1. Ti₂In (space group P6₃/mmc): GGA-PBEsol shear modulus 51 GPa, Young's modulus 134 GPa
2. Ca2TiTcO6 (space group P21/c): r²SCAN shear modulus 102 GPa, Young's modulus 259 GPa
3. CaMg₃Te₄ (space group R-3m): r2SCAN+rVV10 shear modulus 32 GPa, Young's modulus 78 GPa
4. TaRhGe (space group Pnma): r2SCAN+D4 shear modulus 104 GPa, Young's modulus 273 GPa
5. Mn₂FeRuO₆ (space group R3): r2SCAN+U shear modulus 68 GPa, Young's modulus 180 GPa
6. BaGeIrO6 (space group P-31c): r²SCAN shear modulus 43 GPa, Young's modulus 114 GPa
7. Ba₆Tc₅O₁₈ (space group R-3m): GGA-PBEsol shear modulus 70 GPa, Young's modulus 181 GPa
8. Sr₁₀Ni₅O₁₉ (space group Immm): r²SCAN shear modulus 68 GPa, Young's modulus 171 GPa
9. Ba₇ScHf₆O₂₀(OH) (space group P1): r²SCAN shear modulus 98 GPa, Young's modulus 244 GPa
10. Fe₂HfO₅ (space group Cmcm): r²SCAN shear modulus 65 GPa, Young's modulus 174 GPa
11. Mn₂Al (space group I4/mmm): r²SCAN shear modulus 76 GPa, Young's modulus 176 GPa
12. PaSc₃OsPt₃Sb₄ (space group R3m): r²SCAN shear modulus 55 GPa, Young's modulus 144 GPa